Calculated properties

crystal, space group, system, theory, remark, average rate of phonon scattering by defects at 2 THz [ns⁻¹], average rate of phonon scattering by defects at 3 THz [ns⁻¹], average rate of phonon scattering by defects at 4 THz [ns⁻¹], average rate of phonon scattering by defects at 6 THz [ns⁻¹], average rate of phonon scattering by defects at 8 THz [ns⁻¹], average rate of phonon scattering by defects at 12 THz [ns⁻¹]
4H-SiC, P63mc, "F on C's site, 4H polytype, hexagonal (h) C site, charge -1, F relaxed off the site, no free-carrier scattering, 1e20 defects/cm³", HSE06 (partly with r2SCAN force constants) + T-matrix and Boltzmann transport, "the same calculation in r2SCAN missed its lab check on dopants that give free carriers; the defect's scattering is probably a little low; from a small supercell, whose images affect the defect strongly", 0.67, 4.8, 45, 170, 170, 130